Calculated properties

We ran r2SCAN0 on Y16Al15MoO48 [P-1] and found that its atomic volume is 10.2 Å³/atom.